DFT results

Li5Cu4P6 in Immm | r2SCAN meta-GGA | bulk modulus B: 75 GPa
AlNbSc2B8 in P6/mmm | r2SCAN meta-GGA | formation energy from the elements: -0.72 eV/atom
EuCsAsTe3 in P2_1/c | r2SCAN+rVV10 (remark: the magnetic order is undecided) | largest atomic magnetic moment: 6.86 Bohr magnetons | μ_0M_s: 0.00 T | magnetic energy difference ΔE = E_other − E_FM (lowest-energy other order): 0.0 meV per magnetic atom
CaMg24Zn7Te32 in P-43m | HSEsol | formation energy from the elements: -0.92 eV/atom